First-principles data

HfZrO₄ (hafnium zirconate) (Pc), defect pair of Y on the Zr site and a missing O atom (YZr–VO), at an O site coordinated by 1 Hf and 2 Zr (mean distance 2.11 Å), magnetic moment 1 μB in charge state -2 and 0 μB in charge state -3 | DD-r2SCAN (remark: one charge is never the lowest (negative U); the pair isn't bound at some charges; such values missed their lab check) | vertical photoionization energy (electron release from charge -3): 1.57 eV
a-In–Ga–Zn–O with cation ratio In:Ga:Zn = 2:1:2, O atom (neighbours Ga at 1.88 Å (which has 4 O), In at 2.06 Å (4 O), In at 2.23 Å (6 O); 1.68 Å from the defect) at an O vacancy (charge +2; the missing O was bonded to 1 In, 1 Ga and 1 Zn; nearest metals Ga at 1.9 Å, Zn at 2.0 Å, In at 2.6 Å, Ga at 3.3 Å and Ga at 3.3 Å) | r²SCAN (remark: not checked against measurements; a learned potential made the glass; includes a lasting rearrangement of the glass; without the cell's charged background, about 0.2 eV higher per unit of positive charge; with the core hole its sign may differ) | initial-state O 1s binding-energy shift (relative to its element's mean in the defect-free film): 0.20 eV | initial-state O 1s binding-energy shift (relative to the same atom without the defect): 0.84 eV
gaseous InCl(OEt), name: chloro(ethoxo)indium | binary-encounter-Bethe (BEB) theory on G0W0 levels//ωB97X-D3(BJ) (remark: not checked against measurements) | electron energy at the peak of the ionization cross section: 76 eV
H-precovered InN(0001), reaction site excepted, reaction H2O(g) + Cl* → OH* + HCl(g) (exchange with a surface group; the molecule's H atom bonds to the surface group's Cl atom, and the rest of the molecule stays on the surface) at a surface In atom, θ(H) = 3/4, H adsorbed on a neighbouring In atom, in-plane cell area 1.30 nm² | HSE06-D3(BJ)//r2SCAN+rVV10 (remark: not checked against measurements) | adsorption energy before reaction (negative if bound): -1.35 eV | reaction energy (from the separated reactants to the separated products): 0.83 eV
baddeleyite-type hafnium(IV) oxide, defect pair of La on the Hf site and La on the Hf site (LaHf–LaHf), charge -1, spin 1/2, about C1 symmetry, nucleus: O with 2 Hf at 2.08 to 2.12 Å and 2 La at 2.38 to 2.39 Å, 2.52 Å from the atom with the most spin | PBEsol on HSE06 geometries (remark: this charge is never the stable one; the sign means little, as η is near 1) | quadrupole coupling eQVzz/h of ¹⁷O: 1.24 MHz
gas-phase abstraction Cu(hfac)(vtms) + CH3 → Cu(Si(CH2)(CH3)2(CHCH2))(hfac) + CH4, hfac: hexafluoroacetylacetonate, vtms: vinyltrimethylsilane, SiC5H12 | ωB97M-V//ωB97X-D3(BJ) | Eckart tunneling factor at the highest transition state (100 °C): 14 | Eckart tunneling factor at the highest transition state (200 °C): 4.7 | Eckart tunneling factor at the highest transition state (300 °C): 2.8 | Eckart tunneling factor at the highest transition state (400 °C): 2.1
hydroxylated alpha-phase Al₂O₃ (0001) with 15.3 × 10¹⁴ bridging OH groups per cm², N atom (in C4H13AlN; bonded to 3 C and Al) of the adsorbed product of the step O-H* + AlH3(NEtMe2) → O-AlH2(NEtMe2)* + H2, coverage = 0.73/nm2 | HSE06 ΔSCF on r2SCAN+rVV10 geometries (remark: not checked against measurements; the product may have lower forms) | core-level N 1s binding-energy shift (relative to N bonded to 3 C and Al in gaseous AlH3(NEtMe2)): -1.90 eV
the aqueous cleavage of the Si-C bond of SiF3-CH2SiH3 (a cluster model of SiC or SiCO) by water (helped by ethylenediamine), 3 further explicit waters, etchant at 1 mol/L, associative path | ωB97M-V/SMD//B3LYP-D4 (remark: this method missed its lab check) | gas-phase electronic part of the Gibbs energy barrier at 25 °C: 269.6 kJ/mol | continuum solvation part of the Gibbs energy barrier at 25 °C: -133.0 kJ/mol | zero-point part of the Gibbs energy barrier at 25 °C: -5.5 kJ/mol | thermal enthalpy part of the Gibbs energy barrier at 25 °C: -2.8 kJ/mol | entropic (-TΔS) part of the Gibbs energy barrier at 25 °C: 6.2 kJ/mol